DFT results

InGaZnO4 (space group P2/m), N on O's site next to a vacancy of In, with its cations ordered, in its lowest form at each charge
functional: HSE06
remark: depends on the cell's size; the supercell may bias an open shell's anisotropy; it may have changed its form; a charge isn't stable at this strain; not checked against measurements
ε(+2/+1) − E$_{VBM}$ at -2% biaxial (001) strain: 2.483 eV

wurtzite zinc monoxide, oxygen vacancy complexed with the zinc vacancy, in its lowest form at each charge
functional: HSE06
remark: a charge isn't stable at this strain; not checked against measurements
ε(+2/+1) − E$_{VBM}$ at -2% biaxial (001) strain: -0.078 eV

monoclinic zirconium(IV) oxide, silicon dopant on a zirconium site complexed with a native oxygen interstitial, in its lowest form at each charge
functional: HSE06
remark: it may have changed its form; not checked against measurements
ε(0/-2) − E$_{VBM}$ at -2% biaxial (001) strain: 2.532 eV

HfO$_{2}$ (hafnium(IV) oxide) (space group Pca2$_{1}$), oxygen vacancy complexed with the oxygen vacancy, in its lowest form at each charge
functional: HSE06
remark: the pair may not be bound; the supercell may bias an open shell's anisotropy; a doubtful electronic state; a charge isn't stable at this strain; not checked against measurements
ε(+2/+1) − E$_{VBM}$ at -2% biaxial (001) strain: 3.648 eV

A-type lanthanum sesquioxide, iron dopant on a lanthanum site, in its lowest form at each charge
functional: HSE06
remark: the supercell may bias an open shell's anisotropy; a charge isn't stable at this strain; not checked against measurements
ε(+1/0) − E$_{VBM}$ at -2% biaxial (001) strain: 0.587 eV

4H-SiC (space group P63mc), F on C's site, in its lowest form at each charge
functional: HSE06
remark: it may have changed its form; not checked against measurements
ε(+1/0) − E$_{VBM}$ at -2% biaxial (001) strain: 2.589 eV